DFT results

Q: What does PET-MAD-S 1.6+D3(BJ) (machine-learned potential) give for C8H18As2O4 [C2/m]?
A: The volume is 10.7 Å3/atom.

Q: What does N12 give for Zr2SnP [P63/mmc]?
A: The volume is 20.2 Å3/atom.

Task: estimate the HISS result for MgCd4S4Te [R3m] (uniaxial strain ∥ [0001]: +2.4%).
Answer: volume 26.5 Å3/atom

Task: estimate the MACE-MPA-0+D3(BJ) (machine-learned potential) result for SrCdTi2N4 [P4mm].
Answer: volume 13.5 Å3/atom

Task: estimate the r2SCAN+rVV10 result for La4Ni6Au2SiGe7 [I-42m].
Answer: volume 17.6 Å3/atom

Q: What does HISS give for UAu4Al [F-43m]?
A: The volume is 20.0 Å3/atom.

Task: estimate the HSE06 result for YNi2Mg3 [P6/mmm].
Answer: volume 18.6 Å3/atom

Task: estimate the GGA-PBEsol result for BeZn3Se2Te2 [Pmm2].
Answer: volume 23.6 Å3/atom